Q: What does HSEsol give for double perovskite In2MnNiO6?
A: The magnetic moment per atom is 0.50 Bohr magnetons per atom.

Q: What does HSE06 give for a thin film exposing the (100) face of RhPt5 (~10 Å thick, outermost Pt replaced by Ir)?
A: The N(E) within ~0.2 eV of EF is 0.954 states/eV per atom.

Task: estimate the HSE06 result for HgPbSn4TeSSe4 in No. 65.
Answer: computed band gap 0.00 eV

Task: estimate the HISS result for a (010)-oriented surface of Sc2InN3 in No. 15 (4.8 Å thick film).
Answer: E_vac − E_CBM 3.81 eV

Q: What does HISS give for a Ge-on-Cu substitution in Pt7Cu in No. 225 (1 out of 4)?
A: The N(E) within ~0.4 eV of EF is 0.743 states/eV per atom.

Q: What does PBEsol+DMFT give for an In-on-Cu substitution in copper bismuth oxide in No. 139 (1 out of 5)?
A: The largest long-lived d-shell local moment in the paramagnetic state is 0.087 μB and the instantaneous d-shell moment (maximum over sites) is 0.637 μB.

Q: What does PBEsol give for a Rh-on-Si substitution in eta-Fe5Si3 (dopant: Rh, 16.7%)?
A: The N(E) within ~0.4 eV of EF is 0.885 states/eV per atom, the spin polarization near EF is -25.36 %, the total magnetic moment per cell is 18.63 μB and the maximum atom-resolved spin moment is 2.448 μB.

Q: What does TM give for a neutral Mg-on-La antisite in MgLaPd in No. 189 (27-atom supercell, referenced to the pure elements) (remark: doubtful: it includes the strain energy of another functional's geometry)?
A: The ΔEf is 1.01 eV.

Q: What does r2SCAN give for a (111)-oriented surface of Cu3Zn in No. 221 (4.2 Å thick film)?
A: The surface energy γ is 1.35 J/m².

Task: estimate the TASK result for a (0001)-oriented surface of NbMo6 in No. 166 (12.7 Å thick film).
Answer: N(E) within ~0.2 eV of EF 0.830 states/eV per atom

Q: What does SevenNet-0 (machine-learned potential) give for a Mo-on-Mn substitution in Mn2Co4AlGe in No. 166 (1 out of 8)?
A: The substitutional energy is 0.70 eV.

Q: What does HISS give for the (10-10) surface of V2GaC in P63/mmc (7.5 Å film)?
A: The E_vac − EF is 3.91 eV.